rocksalt vanadium monohydride, (110) surface plane / DFT-r2SCAN / work function φ 4.23 eV
Sr2Pt3 (R-3m), (0001) surface / DFT-r2SCAN / work function φ 2.13 eV
Ti-W compound Ti₂W (P3̄m1, No. 164), (0001) surface plane / DFT-r2SCAN / work function φ 3.42 eV
sodium platinum boride NaPt₃B (P6/mmm, No. 191), (0001) surface plane / DFT-PBEsol / work function φ 4.05 eV
Sc2ZrN3 (P-3m1), (10-12) surface / DFT-r2SCAN / work function φ 2.15 eV
molybdenum platinum nitride Mo₃Pt₂N (P4₁32, No. 213), (310) surface plane / DFT-r2SCAN / work function φ 4.78 eV
barium manganese iron oxide BaMn₂Fe₄O₁₁ (P6₃/mmc, No. 194), (0001) surface plane / r²SCAN+U / work function φ 4.90 eV
Cu-Be compound Cu₇Be (P4/mmm, No. 123), (103) surface plane / DFT-r2SCAN / work function φ 4.75 eV
Pd4Ge (P-1), (1-11) surface / RPBE / work function φ 4.74 eV
zirconium nitride Zr₂N (P4₂/mnm, No. 136), (201) surface plane / r²SCAN+rVV10 / work function φ 3.08 eV
yttrium gallium sulfide Y₆GaS₅ (C2/m, No. 12), (131) surface plane / r²SCAN+rVV10 / work function φ 2.73 eV
hafnium zirconium germanide Hf₃Zr₂Ge₃ (P6₃/mcm, No. 193), (101̄0) surface plane / DFT-r2SCAN / work function φ 4.23 eV
K-Au-Sn compound KAu₂Sn (Pnma, No. 62), (100) surface plane / DFT-r2SCAN / work function φ 2.87 eV
palladium sulfide Pd₃S₄ (Fd3̄m, No. 227), (211) surface plane / RPBE / work function φ 5.09 eV
hafnium telluride HfTe (R3̄m, No. 166), (0001) surface plane / r²SCAN+rVV10 / work function φ 5.13 eV
Sc₃SiTe₂ (C2/m, No. 12), (131) surface plane / r²SCAN+rVV10 / work function φ 3.70 eV